First-principles data

compound; space group; functional; remark; result
ordered Hf0.5Zr0.5Se2; Cmmm, orthorhombic; DFT-LDA; doubtful: it includes the strain energy of another functional's geometry; ΔE relative to P-4m2 -88.49 meV per atom
SrSbP; P4/nmm; GGA-PBE; doubtful: the k-mesh, or the interpolation on it, may be too coarse; DOS near E_F (about ±0.2 eV) 0.102 states/eV per atom